Computed values

Task: estimate the r2SCAN+rVV10 result for Y5SnTe4 (space group I4/m).
Answer: volume 29.2 Å³/atom

Q: What does r2SCAN+rVV10 give for monoclinic LuY3S6 (space group P21/m, #11)?
A: The bulk elastic modulus is 89 GPa.

Task: estimate the r2SCAN+rVV10 result for orthorhombic Ac2AgS (space group Cmcm, #63) (face: (0 1 0)).
Answer: surface energy of the most stable (010) termination 0.78 J m⁻²

Task: estimate the a learned potential, on slabs that it relaxed and DFT didn't result for trigonal LaCu2AlSe4 (space group P3121, #152).
Answer: weighted surface energy ⟨γ⟩ from the Wulff construction (slabs optimised with an ML potential, not with DFT) 0.58 J m⁻², area fraction of the dominant facet family in the Wulff shape (MLIP-relaxed slabs, no DFT relaxation) 54 %, flatness of the Wulff polyhedron based on surface slabs relaxed only with a machine-learned force field 1, equilibrium crystal shape (ECS) elongation from MLFF-relaxed slabs without DFT relaxation 1.1 and Wulff shape sphericity (MLIP-relaxed slabs, no DFT relaxation) 0.93

Q: What does r2SCAN give for Ba2CaSi2O5Br4 (space group P4212)?
A: The density is 3.69 g/cc, the decomposition energy (negative if stable) is 72 meV atom⁻¹ and the E_coh is 5.32 eV per atom.

Task: estimate the r2SCAN+rVV10 result for triclinic Zn11SiTe8Se4 (space group P1, #1).
Answer: formation energy -0.51 eV per atom

Task: estimate the PBEsol result for a tetragonal CsSc2ZrTe2(001) slab (space group P4/mmm, #123).
Answer: workfunction 1.92 eV

Task: estimate the r2SCAN+rVV10 result for monoclinic NbXeF7 (space group P21/c, #14).
Answer: formation energy -2.46 eV per atom